Formula, Case, Method, Remark, Result
polar orthorhombic (Pca21) HfO2 with La on 6.25% of the cation sites and compensating vacancies on 1.56% of the O sites, "(001) film at -2% biaxial strain, one quasi-random Hf30La2O63 cell", HSE06 on r2SCAN+rVV10 geometries, not checked against measurements, calculated band-gap energy (counting any defect levels) 5.13 eV
rutile-structured TiO2, "(110) film strained 50% of the way to the lattice of WO2, space group Imma", DD-PBE0 on r2SCAN+rVV10 geometries, not checked against measurements, calculated band-gap energy 3.21 eV
polar Pca2₁ phase of ZrO2 with 6.25 cat.% Ge, "(111) film under +2% biaxial strain, one quasirandom Zr30Ge2O64 supercell, lowest of the unconstrained polarization-reversal paths found, 32 f.u. reversed", HSE06 on r2SCAN+rVV10 geometries, the polar phase is strongly distorted, calculated band-gap energy (at the transition state) 5.53 eV
perovskite SrZrO3 with 4 Ca for Sr in 8 formula units, "one quasi-random cell, stress-free, space group Pm", DD-PBE0 on r2SCAN+rVV10 geometries, not checked against measurements, calculated band-gap energy 5.95 eV
3-layer WSe2 with AbA BaB AbA stacking, "atomic planes listed from the bottom, A/B/C for anions and a/b/c for cations", HSE06 on r2SCAN+rVV10 geometries, not checked against measurements, calculated band-gap energy 1.73 eV
wurtzite Al0.83Sc0.17N with In on 12.5% of the cation sites, "stress-free, one quasi-random Al34Sc8In6N48 cell", hybrid DFT (HSE06), this method missed its lab check, calculated band-gap energy (counting any defect levels) 4.24 eV
planar-constrained hexagonal h-AlN with 2.08% of the cations replaced by B, "zero stress, one Al47BN48 special quasirandom structure (SQS)", r2SCAN+rVV10, the same calculation in HSE06 missed its lab check, calculated band-gap energy (counting any defect levels) 3.79 eV
polar orthorhombic (Pca21) ZrO2 with Mg on 3.12% of the cation sites and compensating vacancies on 1.56% of the O sites, "epitaxially strained to the (111) plane of the polar phase at -3% biaxial strain, in its own lowest-energy orientation, single Zr31MgO63 SQS", DFT-PBEsol, not checked against measurements, calculated band-gap energy (counting any defect levels) 3.61 eV
monoclinic (P21/c) HfO2 with Fe on 6.25% of the cation sites and compensating vacancies on 1.56% of the O sites, "stress-free, one quasi-random Hf30Fe2O63 cell", HSE06 on r2SCAN+rVV10 geometries, not checked against measurements, calculated band-gap energy (counting any defect levels) 3.75 eV
polar orthorhombic (Pca21) ZrO2 with Y on 6.25% of the cation sites and compensating vacancies on 1.56% of the O sites, "fully relaxed, one Zr30Y2O63 SQS, lowest unconstrained polarization switching pathway found for 32 f.u.", HSE06 on r2SCAN+rVV10 geometries, -, calculated band-gap energy (at the transition state) 5.23 eV
B3 (zinc blende) AlN substitutionally doped with 4.17 cation% Ti and 4.17 anion% C, "zero stress, one Al46Ti2C2N46 special quasirandom structure (SQS)", HSE06 on r2SCAN+rVV10 geometries, this method missed its lab check, calculated band-gap energy (counting any defect levels) 3.92 eV
anatase TiO2 with 1 Er for Ti and 1 interstitial H in 8 formula units, "lowest arrangement found, stress-free, space group P1", DFT (LDA), not checked against measurements; 4f levels left out, calculated band-gap energy 2.25 eV
layered hexagonal (held flat) AlN with In on 16.7% of the cation sites, "stress-free, one quasi-random Al40In8N48 cell", HSE06 on r2SCAN+rVV10 geometries, this method missed its lab check, calculated band-gap energy (counting any defect levels) 3.48 eV
wurtzite GaN with Sc on 16.7% of the cation sites, "stress-free, one quasi-random Ga40Sc8N48 cell", hybrid DFT (HSE06), this method missed its lab check, calculated band-gap energy (counting any defect levels) 3.52 eV
t-HfO2:Gd (P42/nmc) with 6.25% Gd on the cation sublattice and 1.56% charge-compensating V_O on the O sublattice, "epitaxially strained to the (001) plane of the polar phase at 0% biaxial strain, in its own lowest-energy orientation, single Hf30Gd2O63 SQS", DFT (r2SCAN), "not checked against measurements; the tetragonal cell is distorted, and is tetragonal only on average; 4f levels left out", calculated band-gap energy (counting any defect levels) 4.82 eV
wurtzite Al0.67Sc0.33N with B on 8.33% of the cation sites, "(0001) film at +2% biaxial strain, one quasi-random Al28Sc16B4N48 cell", r2SCAN+rVV10, the same calculation in HSE06 missed its lab check, calculated band-gap energy (counting any defect levels) 2.59 eV
polar orthorhombic (Pca21) ZrO2 with Sr on 3.12% of the cation sites and compensating vacancies on 1.56% of the O sites, "(001) film under +2% biaxial strain, one quasirandom Zr31SrO63 supercell, lowest of the unconstrained polarization-reversal paths found, 32 f.u. reversed", HSE06 on r2SCAN+rVV10 geometries, -, calculated band-gap energy (at the transition state) 5.07 eV
"(Al, F) co-doped anatase TiO2 (2 Al_Ti + 2 F_O in 8 f.u.)", "most stable arrangement identified, P2221 cell fully relaxed at 0 GPa", HSE06 on r2SCAN+rVV10 geometries, not checked against measurements, calculated band-gap energy 3.71 eV
polar Pca2₁ phase of ZrO2 with 12.5 cat.% Ti, "(001)-oriented film at +2% biaxial strain, single Zr28Ti4O64 special quasirandom structure", HSE06 on r2SCAN+rVV10 geometries, not checked against measurements; the polar phase is strongly distorted, calculated band-gap energy (counting any defect levels) 4.78 eV
"(010)-oriented 180° domain boundary in polar orthorhombic ZrO2, space group Pca2_1", "with the tetragonal pattern reversed and the polar layers in register, which is locally Pbca, strained across the polar axis by 0% along a and +3% along b", HSE06 on r2SCAN+rVV10 geometries, not checked against measurements, "calculated band-gap energy (of a single domain, on the supercell's k-mesh) 5.44 eV; calculated band-gap energy (with the walls, on the supercell's k-mesh) 5.31 eV; ΔE_VBM relative to a single domain -0.01 eV; ΔE_CBM (vs. single domain) -0.14 eV"
"tetragonal (P42/nmc) HfO2 with Ce on 12.5% of the cation sites, with the dopants filling adjacent cation planes in turn, normal to the polar phase's b axis", "stress-free, Hf28Ce4O64 cell", HSE06 on r2SCAN+rVV10 geometries, not checked against measurements, calculated band-gap energy (counting any defect levels) 4.11 eV
layered hexagonal (held flat) Al0.83Sc0.17N with Ga on 8.33% of the cation sites, "stress-free, one quasi-random Al36Sc8Ga4N48 cell", HSE06 on r2SCAN+rVV10 geometries, this method missed its lab check, calculated band-gap energy (counting any defect levels) 3.52 eV
polar orthorhombic (Pca21) HfO2 with Y on 6.25% of the cation sites and Ta on 6.25% of the cation sites, "(001) film at -2% biaxial strain, one quasi-random Hf28Y2Ta2O64 cell", r2SCAN+rVV10, not checked against measurements, calculated band-gap energy (counting any defect levels) 4.24 eV
polar orthorhombic (Pca21) Hf0.5Zr0.5O2 with Er on 12.5% of the cation sites and compensating vacancies on 3.12% of the O sites, "stress-free cell, one SQS of composition Hf14Zr14Er4O62, uniform +P to -P reversal, polar ↔ spacer layers", HSE06 on r2SCAN+rVV10 geometries, 4f levels left out, calculated band-gap energy (at the transition state) 5.25 eV
Ge-doped rutile TiO2 (1 Ge replacing Ti in 8 formula units), "(110) epilayer with 0% biaxial strain, sp. gr. C2/m", DD-PBE0 on r2SCAN+rVV10 geometries, not checked against measurements; for one orientation of the dopants, calculated band-gap energy 3.13 eV
180° domain boundary on (10-10) in wurtzite AlN, IDB* in the zigzag configuration, HSE06 on r2SCAN+rVV10 geometries, not checked against measurements; small changes of the gap are unreliable, "calculated band-gap energy (of a single domain, on the supercell's k-mesh) 5.63 eV; calculated band-gap energy (with the walls, on the supercell's k-mesh) 5.51 eV; ΔE_VBM relative to a single domain 0.09 eV; ΔE_CBM (vs. single domain) -0.03 eV"
Cd-substituted wurtzite ZnO (41.7% cation-site substitution), "zero stress, one Zn28Cd20O48 special quasirandom structure (SQS)", HSE06 on r2SCAN+rVV10 geometries, this method missed its lab check, calculated band-gap energy (counting any defect levels) 1.71 eV
"Al,Gd-codoped polar orthorhombic (Pca2_1) ZrO2 with Al on 3.12% and Gd on 3.12% of the cation sites and compensating vacancies on 1.56% of the O sites", "fully relaxed, one Zr30AlGdO63 SQS, lowest unconstrained polarization switching pathway found for 32 f.u.", HSE06 on r2SCAN+rVV10 geometries, 4f levels left out, calculated band-gap energy (at the transition state) 5.49 eV
polar orthorhombic (Pca21) ZrO2 with Bi on 6.25% of the cation sites and compensating vacancies on 1.56% of the O sites, "stress-free, one quasi-random Zr30Bi2O63 cell, lowest unconstrained path found for polarization reversal in 32 formula units", HSE06 on r2SCAN+rVV10 geometries, -, calculated band-gap energy (at the transition state) 4.11 eV
B3-type GaN with Nd at 33.3% cation-site occupancy, "zero stress, one Ga32Nd16N48 special quasirandom structure (SQS)", HSE06 on r2SCAN+rVV10 geometries, this method missed its lab check; 4f levels left out, calculated band-gap energy (counting any defect levels) 2.70 eV
Mg-substituted wurtzite ZnO (66.7% cation-site substitution), "(0001)-oriented film at +1% biaxial strain, single Mg32Zn16O48 special quasirandom structure", HSE06 on r2SCAN+rVV10 geometries, this method missed its lab check, calculated band-gap energy (counting any defect levels) 4.07 eV
HfO2 in space group Pca2₁ (No. 29), "biaxial strain -2% in the (111) film plane, domain-wall-free switching through Pbcm with oxygen anions penetrating the cation planes", HSE06 on r2SCAN+rVV10 geometries, -, calculated band-gap energy (at the transition state) 5.98 eV